Computed values

With HSE06 on r2SCAN geometries, we obtain for an O atom (bonded to 1 In and 2 Ga at 1.84 to 2.16 Å) in amorphous In-Ga oxide (In:Ga = 1:5) (defect-free, quenched sample 5) (remark: such values missed their lab check; a learned potential made the glass) a ¹⁷O C_Q of 6.49 MHz. Calculations on an O atom (of a hydroxyl; neighbours Ga at 1.92 Å (which has 5 O), Zn at 2.00 Å (4 O), In at 2.35 Å (6 O); H at 1.008 Å; 1.01 Å from the defect) at interstitial H (charge +1; as a hydroxyl; nearest metals Zn at 2.4 Å, Ga at 2.4 Å, Zn at 2.6 Å, In at 2.7 Å and Ga at 2.8 Å) in amorphous In-Ga-Zn-O (In:Ga:Zn = 1:1:4) with r2SCAN (remark: such values missed their lab check; a learned potential made the glass; includes a lasting rearrangement of the glass; the sign means little, as η is near 1) yield a ¹⁷O C_Q of -4.00 MHz and an electric field gradient asymmetry parameter of 0.96. Calculations on an O atom (bonded to 2 In and 1 Ga; 2.89 Å from the defect) at interstitial H (charge -1; as H on metal; nearest metals Ga at 1.7 Å, Ga at 2.0 Å, In at 3.1 Å, In at 3.1 Å and In at 3.3 Å) in amorphous oxide of In and Ga in the atomic ratio 1:1 with r2SCAN (remark: such values missed their lab check; a learned potential made the glass; usually not the lowest form at this charge) yield a ¹⁷O C_Q of 4.78 MHz and an electric field gradient asymmetry parameter of 0.64. With r2SCAN, we obtain for an O atom (bonded to 3 Ga; 2.82 Å from the defect) at an O vacancy (charge +2; the missing O was bonded to 1 In and 3 Ga; nearest metals Ga at 2.1 Å, Ga at 2.2 Å, Ga at 2.3 Å, In at 2.5 Å and Ga at 3.1 Å) in amorphous In-Ga-Zn-O (In:Ga:Zn = 1:4:1) (remark: such values missed their lab check; a learned potential made the glass; includes a lasting rearrangement of the glass) a ¹⁷O C_Q of 5.89 MHz and an electric field gradient asymmetry parameter of 0.71. With LAK on r2SCAN geometries, we obtain for an O atom (bonded to 1 In and 3 Zn; 3.74 Å from the defect) at an O vacancy (charge +2; the missing O was bonded to 1 In, 1 Ga and 1 Zn; nearest metals Ga at 1.9 Å, Zn at 2.0 Å, In at 2.6 Å, Ga at 3.3 Å and Ga at 3.3 Å) in amorphous In-Ga-Zn-O (In:Ga:Zn = 2:1:2) (remark: such values missed their lab check; a learned potential made the glass; includes a lasting rearrangement of the glass) a ¹⁷O C_Q of 2.01 MHz. Calculations on an O atom (bonded to 4 In at 2.09 to 2.56 Å) in amorphous oxide of In and Ga in the atomic ratio 3:1 (defect-free, quenched sample 6) with r2SCAN (remark: such values missed their lab check; a learned potential made the glass; the sign means little, as η is near 1) yield a ¹⁷O C_Q of -2.39 MHz and an electric field gradient asymmetry parameter of 0.96. Calculations on an O atom (bonded to 2 In and 1 Zn; to 2 In and 2 Zn without the defect; 3.56 Å from the defect) at interstitial H (charge +1; as a hydroxyl; nearest metals In at 2.6 Å, In at 2.6 Å, In at 2.6 Å, In at 2.8 Å and In at 3.4 Å) in amorphous oxide of In and Zn in the atomic ratio 5:1 with r2SCAN (remark: such values missed their lab check; a learned potential made the glass; the sign means little, as η is near 1) yield a ¹⁷O C_Q of -1.19 MHz and an electric field gradient asymmetry parameter of 0.96. Calculations on an O atom (bonded to 2 In and 2 Zn; 3.38 Å from the defect) at an O vacancy (charge +2; the missing O was bonded to 3 In and 1 Zn; nearest metals In at 2.0 Å, Zn at 2.3 Å, In at 2.4 Å, In at 2.7 Å and In at 3.5 Å) in amorphous oxide of In and Zn in the atomic ratio 1:3 with r2SCAN (remark: such values missed their lab check; a learned potential made the glass; includes a lasting rearrangement of the glass) yield a ¹⁷O C_Q of 3.18 MHz and an electric field gradient asymmetry parameter of 0.12. With HSE06 on r2SCAN geometries, we obtain for an O atom (bonded to 1 In and 2 Zn at 1.93 to 2.07 Å) in amorphous oxide of In and Zn in the atomic ratio 1:1 (defect-free, quenched sample 7) (remark: such values missed their lab check; a learned potential made the glass) a ¹⁷O C_Q of 5.48 MHz. With r2SCAN, we obtain for an O atom (bonded to 1 In, 1 Ga and 1 Zn; 2.67 Å from the defect) at an O vacancy holding two H (charge +2; as one H on metal and a hydroxyl; the missing O was bonded to 2 Ga and 1 Zn; nearest metals Ga at 1.7 Å, Zn at 2.1 Å, Ga at 2.9 Å, Ga at 3.1 Å and Zn at 3.3 Å) in amorphous In-Ga-Zn-O (In:Ga:Zn = 1:2:1) (remark: such values missed their lab check; a learned potential made the glass; includes a lasting rearrangement of the glass) a ¹⁷O C_Q of 5.65 MHz and an electric field gradient asymmetry parameter of 0.31. With r2SCAN, we obtain for an O atom (bonded to 2 In and 1 Ga at 1.86 to 2.09 Å) in amorphous In-Ga-Zn-O (In:Ga:Zn = 1:1:2) (defect-free, quenched sample 8) (remark: such values missed their lab check; a learned potential made the glass) a ¹⁷O C_Q of 5.54 MHz and an electric field gradient asymmetry parameter of 0.35. Calculations on an O atom (bonded to 3 Ga; 3.51 Å from the defect) at an O vacancy holding one H (charge -1; as H on metal; the missing O was bonded to 2 Ga and 2 Zn; nearest metals Ga at 1.8 Å, Zn at 2.1 Å, Zn at 2.1 Å, Ga at 2.4 Å and Ga at 3.3 Å) in amorphous oxide of Ga and Zn in the atomic ratio 2:1 with LAK on r2SCAN geometries (remark: such values missed their lab check; a learned potential made the glass; metals trap two of the electrons; includes a lasting rearrangement of the glass) yield a ¹⁷O C_Q of 5.96 MHz.